compound  symmetry  system  theory  theoretical band gap [eV]
SnMgLi$_2$  No. 194  -  DFT-HSE06  0.00
TaGaAs$_2$Br$_2$  No. 6  at 0.5 gigapascals  rev-vdW-DF2  0.30